Q: What does DFT (r2SCAN) give for an O atom (bonded to 3 Ga; 1.60 Å from the defect) at interstitial H (charge +1; as a hydroxyl; nearest metals Ga at 2.3 Å, Ga at 2.4 Å, Ga at 2.7 Å, Ga at 3.0 Å and Ga at 3.0 Å) in amorphous In-Ga-Zn-O (In:Ga:Zn = 1:4:1) (remark: not checked against measurements; a learned potential made the glass; without the cell's charged background, about 0.2 eV higher per unit of positive charge; with the core hole its sign may differ)?
A: The initial-state contribution to the O 1s binding energy shift from the average over O atoms in the defect-free film is 0.41 eV and the initial-state contribution to the O 1s binding energy shift, referenced to the same atom with no defect present is 0.33 eV.

Q: What does DD-r2SCAN give for zinc at the aluminum position neighboring an aluminum-site vacancy in wurtzite aluminum nitride [P63mc, no. 186] (most favourable atomic arrangement for each defect charge) (remark: the pair may not be bound; not checked against measurements)?
A: The V_rel (q = -2, EF = VBM) is 8.7 Å³, the relaxation volume at charge -2, Fermi level at the bottom of the conduction band is -5.4 Å³, the biaxial strain coefficient of the formation energy ((001) plane, tensile strain positive) in charge state -2, Fermi energy at the valence-band maximum is -431 meV/%, the strain sensitivity of the defect formation energy under [100] uniaxial tensile stress, signed minimum over orientations (q = -2, Fermi level at VBM) is -175 meV/% and the maximum strain derivative of the defect formation energy over orientations, uniaxial tension along [100], charge state -2, Fermi level at the VBM is -143 meV/%.

Task: estimate the r2SCAN+rVV10 result for sphalerite-structure AlN:(Ca,Ge) with 16.7 at.% Ca and 16.7 at.% Ge relative to all cations (cell and ions relaxed to zero stress, single Al32Ca8Ge8N48 SQS cell) (remark: not checked against measurements).
Answer: energy relative to the wurtzite phase 53.5 meV per formula unit

Task: estimate the HISS result for N on O's site with added H near the interface of amorphous HfO2 on amorphous In3GaZn2O8 (2.6 Å into the amorphous In3GaZn2O8 from interface 1) (remark: one site in one model; not checked against measurements).
Answer: binding energy Eb referenced to an isolated H atom, positive for a bound state, with the defect charge unchanged at 0 4.58 eV and binding energy of H relative to a free H atom (positive if bound), Fermi level at the CBM of amorphous In3GaZn2O8 3.23 eV